{"formula": "tetragonal Zr2CrB2", "sg": "P4/mbm", "case": "+1% isotropic strain within the (001) plane", "xc": "PBEsol", "remark": "not the ground state", "net magnetization [Bohr magnetons per atom]": 0.17}